First-principles data

When the 193Ir Mössbauer spectrum of Lu2Ir2O7 (space group Fd-3m) is calculated with DFT (r2SCAN), the Ir isomer shift δ (vs. Ir metal) is -0.96 mm/s.
We ran DFT (r2SCAN) on the 193Ir Mössbauer parameters of tetragonal SrCrIrP₂ (space group I4̄m2) and found that its Ir isomer shift δ (vs. Ir metal) is -0.16 mm/s.
We ran DFT (r2SCAN) on the 193Ir Mössbauer parameters of rhombohedral IrPt (space group R3̄m) and found that its Ir isomer shift δ (vs. Ir metal) is -0.11 mm/s.
When the 193Ir Mössbauer parameters of tetragonal Y₂Rh₃IrSi₄ (space group P4̄m2) is calculated with DFT (r2SCAN), the Ir isomer shift δ (vs. Ir metal) is 0.18 mm/s.
When the 193Ir Mössbauer parameters of tetragonal Mg₂IrIn (space group I4̄m2) is calculated with DFT (r2SCAN), the Ir isomer shift δ (vs. Ir metal) is -0.33 mm/s.
When the 193Ir Mössbauer parameters of cubic VMn₂Ir (space group Fm3̄m) is calculated with DFT (r2SCAN), the Ir isomer shift δ (vs. Ir metal) is 0.82 mm/s and the Ir quadrupole splitting is 0.00 mm/s.
We ran DFT (r2SCAN) on the 193Ir Mössbauer parameters of monoclinic La₄Mg₃Ir₂ (space group P2/m) and found that its Ir isomer shift δ (vs. Ir metal) is 2.41 mm/s.
We ran DFT (r2SCAN) on the 193Ir Mössbauer parameters of tetragonal La₂IrPd₃Sb₄ (space group P4̄m2) and found that its Ir isomer shift δ (vs. Ir metal) is -0.88 mm/s.
When the 193Ir Mössbauer spectrum of Rh6Ir2Pt (space group C2/m) is calculated with DFT (r2SCAN), the Ir isomer shift δ (vs. Ir metal) is 0.58 mm/s.
When the 193Ir Mössbauer parameters of orthorhombic La₅Ir₂In₂ (space group Cmce) is calculated with DFT (r2SCAN), the Ir isomer shift δ (vs. Ir metal) is 2.50 mm/s.
When the 193Ir Mössbauer parameters of tetragonal Co₄Ni₄Ir (space group I4/mmm) is calculated with DFT (r2SCAN), the Ir isomer shift δ (vs. Ir metal) is 0.90 mm/s.
When the 193Ir Mössbauer parameters of monoclinic LaIrF₇ (space group P2₁/c) is calculated with DFT (r2SCAN), the Ir isomer shift δ (vs. Ir metal) is -1.79 mm/s.